Si(110) surface with each topmost Si atom bonded to one H atom, etch step (*Si)(*SiH)2SiH + HCl(g) → (*Si)(*SiH)2SiCl + H2(g) (HCl replacing H), 1.25 nm² supercell; r2SCAN+rVV10; vibrational zero-point correction to ΔE‡ with respect to the pre-reaction adsorption complex: -0.02 eV; zero-point energy difference, transition state minus isolated reactants: 0.00 eV; ZPE correction to the reactant adsorption energy: 0.02 eV; zero-point contribution to ΔE_rxn from separated reactants to separated products: -0.08 eV
clean Ge(001)-2×1, strained by −3.0% in its plane, reaction Ge2H6(g) → GeH3* + GeH3* (dissociative adsorption; the two halves go to facing atoms of two dimer rows) at whichever two nearby dimer atoms give the lowest path (bare Ge and bare Ge), 2.41 nm² cell; r2SCAN+rVV10; ΔE_ZPE of the intrinsic activation barrier (adsorbed state → TS): 0.01 eV; zero-point vibrational contribution to the energy of the activated complex, relative to the separated reactants: 0.01 eV; zero-point energy correction to the adsorption energy before reaction: 0.00 eV; difference in zero-point energy between the product and the separated reactants (product minus reactants): 0.03 eV
β-Si3N4 (0001) surface with NH2 and NH densities of 6.0 and 6.0 nm⁻², respectively, reaction N-H* + Sn(NMe2)4 → N-Sn(NMe2)3* + HNMe2 (first ligand exchange), surface cell area 1.50 nm²; r2SCAN+rVV10; ΔE_ZPE of the intrinsic activation barrier (adsorbed state → TS): -0.11 eV; zero-point vibrational contribution to the energy of the activated complex, relative to the separated reactants: -0.09 eV; zero-point energy correction to the adsorption energy before reaction: 0.02 eV; zero-point vibrational energy (ZPVE) correction to the reaction energy between separated reactants and separated products: 0.05 eV
α-cristobalite SiO2(101) slab terminated with F at an areal density of 4.9 nm⁻², etch step (*O)3SiF + HCl(g) → (*O)2SiClF + *OH (HCl breaking the Si-O back bond), 1.63 nm² supercell; r2SCAN+rVV10; vibrational zero-point correction to ΔE‡ with respect to the pre-reaction adsorption complex: 0.03 eV; zero-point energy difference, transition state minus isolated reactants: 0.05 eV; ZPE correction to the reactant adsorption energy: 0.02 eV; ΔE_ZPE for forming the product from the separated reactants: 0.12 eV
a-InGaZnO4 with 6.9 OH/nm², reaction O-H* + O-MoO2Cl* → (O)2MoO2* + HCl (later ligand exchange; following O-H* + MoO2Cl2 → O-MoO2Cl* + HCl; the grafted Mo is bonded to one O and one OH of the surface), surface cell area 1.16 nm²; r2SCAN+rVV10 (remark: one patch of a glass that a learned potential made); E_ZPE(TS) − E_ZPE(initial state): -0.07 eV; zero-point energy correction to the reaction energy to the separated products: -0.14 eV
otherwise H-covered Si(001)-2×1, reaction Si2H5* + H* → SiH2* + SiH4(g) (elimination from an adsorbed fragment; the group's SiH3 leaves with the other site's H, and its Si atom bonds to that site) at the two atoms of one dimer (Ge-Si2H5 and Ge-H), 2.36 nm² cell; r2SCAN+rVV10; E_ZPE(TS) − E_ZPE(initial state): -0.07 eV; zero-point energy correction to the reaction energy to the separated products: -0.04 eV
4H-SiC(000-1) with single-bilayer steps and hydrogen passivation everywhere but the reaction site, reaction C2H2(g) → C2H2* (addition to dangling bonds; one C atom bonds to each site) at two neighbouring atoms of a step's edge (bare Si and bare Si), surface cell area 2.62 nm²; r2SCAN+rVV10 (remark: a structure isn't fully relaxed; its electronic state is in doubt); zero-point correction to the activation barrier (from an intermediate): 0.03 eV; zero-point vibrational contribution to the energy of the activated complex, relative to the separated reactants: 0.01 eV; zero-point energy correction to the adsorption energy before reaction: 0.03 eV; difference in zero-point energy between the product and the separated reactants (product minus reactants): 0.16 eV
fluorinated monoclinic HfO2(-111), with 18.3 F per nm², ligand transfer F* + SiCl2(CH3)2 → Cl* + SiFCl(CH3)2, which hands Cl to a top Hf atom (originally bonded to 5 F and 3 O), 1.31 nm² cell; r2SCAN+rVV10 (remark: the starting site has a lower form; the surface is metastable, as it has a lower form); change in zero-point energy from the adsorbed state to the transition state: 0.00 eV; zero-point contribution to the energy of the transition state above the separated reactants: 0.02 eV; zero-point correction to the adsorption energy before reaction: 0.03 eV
chlorinated α-Al2O3(0001), with 5.1 terminal Cl and 5.1 bridging OH per nm², etch step *AlCl + *OH + HCl(g) → *AlCl-Cl + H2O(g) (HCl turning OH into H2O), surface unit cell of 1.37 nm²; r2SCAN+rVV10; change in zero-point energy from the adsorbed state to the transition state: -0.02 eV; zero-point contribution to the energy of the transition state above the separated reactants: 0.01 eV; zero-point correction to the adsorption energy before reaction: 0.04 eV; zero-point vibrational energy correction to the overall reaction energy, separated reactants to separated products: 0.02 eV
bare Pd(111), etch step CHF3(g) → CHF2 (on 1 Pd) + F (on 3 Pd) (CHF3 breaking its C-F bond), 1.05 nm² cell; r2SCAN+rVV10 (remark: r2SCAN+rVV10's magnetism here may be an artefact); change in zero-point energy from the adsorbed state to the transition state: -0.16 eV; zero-point contribution to the energy of the transition state above the separated reactants: -0.16 eV; zero-point correction to the adsorption energy before reaction: 0 eV; reaction ZPE change, ΔZPE_rxn (product minus separated reactants): -0.08 eV
Al(111) with 3.6 I per nm² on its terrace, etch step *AlI + *I → AlI2(g) (the Al is an adatom, and takes I from the terrace), 1.10 nm² cell; r2SCAN+rVV10 (remark: another form of the site takes a further ligand with no barrier; the saddle may be that of another motion); ZPE(TS) − ZPE(IS): 0.00 eV
OH/H2O-terminated GaN(0001) (3:1 ratio, one ligand on every top Ga), etch step *Ga + *OH + HCl(g) → *Ga-Cl + H2O(g) (HCl turning OH into H2O), surface unit cell of 1.05 nm²; r2SCAN+rVV10 (remark: other bonds change too; the polar slab has an unscreened field; the saddle covers only a later part of the step; the saddle may be that of another motion; the surface is metastable, as it has a lower form); ZPVE correction to the energy barrier measured from the first point of the pathway: 0.01 eV; zero-point contribution to the energy of the transition state above the separated reactants: 0.14 eV
Ru(0001) with 4.0×10¹⁴ F/cm² on its terrace, etch step *RuO3 + *F → RuO3F(g) (the Ru is an adatom, and takes F from the terrace), surface unit cell of 1.01 nm²; r2SCAN+rVV10 (remark: other bonds change too); ZPE(TS) − ZPE(IS): -0.02 eV
hydroxylated bixbyite In2O3(111), OH_br density = 3.4 nm⁻² (br = bridging), reaction O-H* + Sn(NMe2)4 → O-Sn(NMe2)3* + HNMe2 (first ligand exchange), surface cell area 1.78 nm²; r2SCAN+rVV10; ΔE_ZPE of the intrinsic activation barrier (adsorbed state → TS): -0.10 eV; zero-point vibrational contribution to the energy of the activated complex, relative to the separated reactants: -0.07 eV; zero-point energy correction to the adsorption energy before reaction: 0.03 eV; zero-point vibrational energy (ZPVE) correction to the reaction energy between separated reactants and separated products: 0.03 eV
clean (111) surface of Rh, reaction Hf(NMe2)4 → Hf(NMe2)3* + NMe2* (dissociative adsorption), surface cell area 0.99 nm²; r2SCAN+rVV10 (remark: crowded by its periodic images; r2SCAN+rVV10's magnetism here may be an artefact); ΔE_ZPE of the intrinsic activation barrier (adsorbed state → TS): -0.03 eV; zero-point vibrational contribution to the energy of the activated complex, relative to the separated reactants: -0.02 eV
hydroxylated anatase TiO2(001) surface with 4.7 terminal OH per square nanometre, etch step HBr(g) → Br (on 1 Ti) + H (on 1 O) (HBr splitting its H-Br bond, starting over Ti and O), surface unit cell of 1.28 nm²; r2SCAN+rVV10; change in zero-point energy from the adsorbed state to the transition state: -0.05 eV; zero-point contribution to the energy of the transition state above the separated reactants: -0.02 eV; zero-point correction to the adsorption energy before reaction: 0.03 eV; reaction ZPE change, ΔZPE_rxn (product minus separated reactants): 0.12 eV